{"formula": "cubic GaAs (gallium(III) arsenide)", "sg": "F4̄3m, #216", "case": "Ga vacancy at the As-core 90° Shockley partial, Burgers vector 1/6⟨112⟩, line along ⟨110⟩, glide plane (111), core structure: glide set, with the double-period reconstruction, one defect per 16.0 Å of line", "xc": "r2SCAN", "remark": "not checked against measurements", "ε(+1/-1) − E_VBM in the bulk [eV]": 0.19, "ε(-1/-2) − E_VBM in the bulk [eV]": 0.30, "ε(-2/-3) − E_VBM in the bulk [eV]": 0.53}
{"formula": "Si", "sg": "Fd-3m", "case": "Fe on Si's site at the Lomer edge dislocation, Burgers vector 1/2⟨110⟩, line along ⟨110⟩, glide plane (001), core structure: 5/7 ring, one defect per 15.4 Å of line", "xc": "r2SCAN", "remark": "not checked against measurements; the crystal between the cell's cores is strongly sheared", "core-site defect level (0/-1) above bulk Ev [eV]": 0.40, "ε(+1/0) − E_VBM in the bulk [eV]": 0.07, "ε(0/-1) − E_VBM in the bulk [eV]": 0.34}